{"formula": "Si2Cl6 adsorbed on Co/Si-terminated CoSi(100) precovered with 1.9 (EtCp) per nm²", "case": "1.56 nm² cell", "xc": "rev-vdW-DF2", "net QTAIM charge on the adsorbate [e]": -0.76, "work function change upon adsorption, ΔΦ [eV]": 0.65, "harmonic ν_max of the adsorbate [1/cm]": 552}
{"formula": "alpha-quartz GeO2", "sg": "P3121", "case": "vacancy of O next to a vacancy of O, charge +2, atom: Ge with 2 O at 1.80 to 1.83 Å, 1.3 Å from the defect", "xc": "r2SCAN", "remark": "the vacancy's electrons may be shared out unevenly", "ground-state q_Bader(Ge) [e]": 1.38, "change in Ge Bader charge relative to the perfect crystal [e]": -1.14}
{"formula": "polar orthorhombic HfO2", "sg": "No. 29", "case": "Mg-on-Hf substitution, charge -1, spin 1/2, about C1 symmetry, nucleus: Hf with 7 O at 2.02 to 2.26 Å, 2.26 Å from the atom with the most spin", "xc": "HSE06", "remark": "this charge is never the stable one; the electron may be partly the host's own; the isotropic part lacks core polarization", "¹⁷⁷Hf A-tensor eigenvalue of smallest magnitude [MHz]": -14.1, "¹⁷⁷Hf A-tensor eigenvalue of intermediate magnitude [MHz]": -15.1, "¹⁷⁷Hf A-tensor eigenvalue of largest magnitude [MHz]": -16.7}
{"formula": "(110)-oriented NiAl with 4.3 × 10¹⁴ chlorine atoms/cm² added to its bare surface", "case": "recoil ejection of Al from the surface, kick along the outward normal to the Al atom, which has 6 Al-Ni, 4 Al-Al and 1 Al-Cl bonds to the surface and lies 1.92 Å below the highest atom, 0.92 nm² cell at 0 K, one trajectory after a recoil of 9.264 eV", "xc": "r²SCAN molecular dynamics", "net upward shift of the aluminum atom 6.7 fs into the trajectory [Å]": 0.54, "net upward shift of the aluminum atom 13.94 fs into the trajectory [Å]": 1.07, "net upward shift of the aluminum atom 22.16 fs into the trajectory [Å]": 1.58, "net upward shift of the aluminum atom 30.9 fs into the trajectory [Å]": 2.05, "net upward shift of the aluminum atom 40.14 fs into the trajectory [Å]": 2.52, "net upward shift of the aluminum atom 51.67 fs into the trajectory [Å]": 3.05}
{"formula": "alpha-cristobalite SiO2 (101) surface carrying 4.9 × 10¹⁴ single silanols/cm²", "case": "band of the O-H stretch of weakly hydrogen-bonded OH bonded to Si (the 3rd highest in wavenumber of 3 such; one mode per cell) at the reacting site after the step Hf-O-H* + ZrCl4 → Hf-O-ZrCl3* + HCl (earlier: HfCl4 binds at O-H and loses Cl as HCl, then H2O replaces the grafted group's Cl with OH, releasing HCl (three times)), lateral cell size 1.6 nm²", "xc": "r²SCAN+rVV10", "remark": "such values missed their lab check in r2SCAN+rVV10; the product may have lower forms; rough for a hydrogen-bonded group", "anharmonic wavenumber estimated from a Morse potential [1/cm]": 3424}
{"formula": "gaseous AsCl2(hmds)", "case": "name: (bis(trimethylsilyl)amino)dichloroarsine", "xc": "binary-encounter-Bethe (BEB) theory on Hartree-Fock orbitals with an ωB97M-V threshold", "remark": "not checked against measurements", "Maxwellian-averaged ionization rate coefficient at an electron temperature of 2 eV [m³/s]": 6e-16, "Maxwellian-averaged ionization rate coefficient at an electron temperature of 3 eV [m³/s]": 5.5e-15, "Maxwellian-averaged ionization rate coefficient at an electron temperature of 5 eV [m³/s]": 4e-14, "Maxwellian-averaged ionization rate coefficient at an electron temperature of 10 eV [m³/s]": 2.3e-13}
{"formula": "HfO2/SiO2 on Si0.75Ge0.25(001) strained to Si", "case": "O atom (bonded to 2 Si at 1.65 to 1.66 Å with an angle of 142°; 2.1 Å from the defect's centre; 0.1 Å into the Si0.75Ge0.25 from the Si0.75Ge0.25/SiO2 interface at the channel's upper face) at a Si dangling bond (backed by one Ge, one O and one Si) with added F (charge 0; 0.2 Å into the Si0.75Ge0.25 from the Si0.75Ge0.25/SiO2 interface at the channel's upper face) in a stack", "xc": "PBEsol ΔSCF on HSE06 geometries", "remark": "atoms' shifts narrowly missed their lab check; one small model of the interface; the alloy is an ordered stand-in", "defect-induced shift in the O 1s binding energy of the same atom [eV]": 0.16, "initial-state component of the O 1s CLS vs. the same atom in the defect-free cell [eV]": 0.15, "contribution of final-state screening to the oxygen 1s XPS shift compared with the same atom without the defect [eV]": 0.01}
{"formula": "ordered Hf0.5Zr0.5O2", "sg": "No. 7", "case": "N-on-O substitution, O site, CN = 2 Hf + 2 Zr, ⟨d⟩ = 2.19 Å, M = 1 μB (q = +4) and 0 μB (q = +3)", "xc": "HSE06", "remark": "it has rearranged away from the named sites; one charge is never the lowest (negative U); such energies were too low in their lab check", "vertical emission energy for radiative electron capture at charge state +4 [eV]": 3.00}
{"formula": "Ru", "sg": "No. 194", "case": "V randomly substituted for Ru, defect-to-lattice-site ratio 12.0:100", "xc": "r²SCAN on PBEsol geometries", "approx. Ru share of PDOS(EF) [%]": 85, "approx. V share of PDOS(EF) [%]": 15}
{"formula": "P-site-doped GaP (F-43m) with 3.9×10²⁰ Si atoms per cm³ (1.56% of that sublattice)", "case": "periodically repeated neutral dopants, lattice constants fixed at the undoped r2SCAN values, no SOC", "xc": "r2SCAN", "remark": "the same calculation in HSE06 missed its lab check", "hole Drude effective mass [m_e]": 0.479, "unscreened plasma energy ħω_p [eV]": 1.05}
{"formula": "reaction MoI4* → MoI3* + I* on Si-terminated Mo3Si(110) precovered with 7.4 CH3 per nm²", "case": "simulation cell of 1.35 nm² in the surface plane", "xc": "harmonic transition-state theory on optB88-vdW//rev-vdW-DF2", "remark": "the same calculation in rev-vdW-DF2 missed its lab check on clean surfaces' barriers; the layer has a lower arrangement that the search missed; the layer rearranges into a higher form than its reference, and a lower one may exist; only an estimate, as no saddle converged; may be too fast, as any rise to the separated fragments isn't counted", "log10(kf/s⁻¹) at 200 °C": 4.4, "log10(kf/s⁻¹) at 300 °C": 5.7, "log10(kf/s⁻¹) at 400 °C": 6.7}
{"formula": "reaction Ni(tmeda)Cl2* → Ni(tmeda)Cl* + Cl* on Ni/Si-terminated NiSi(111) precovered with 2.6 Si per nm²", "case": "1.54 nm² cell, tmeda: tetramethylethylenediamine", "xc": "harmonic transition-state theory on r²SCAN+rVV10//rev-vdW-DF2", "remark": "the same calculation in rev-vdW-DF2 missed its lab check on clean surfaces' barriers; an adsorbed state may be short-lived; the surface itself rearranges; may be too fast, as any rise to the separated fragments isn't counted; may be bound too weakly, as this method favours another spin; further bonds break past the saddle", "log10(kf/s⁻¹) at 200 °C": 10.2, "log10(kf/s⁻¹) at 300 °C": 10.5, "log10(kf/s⁻¹) at 400 °C": 10.8}